Calculated properties

Rh4Zn3Ge (P4/mmm) by r2SCAN, harmonic -> 1D u_rms(Zn) at 298 K (r2SCAN) 0.07 Å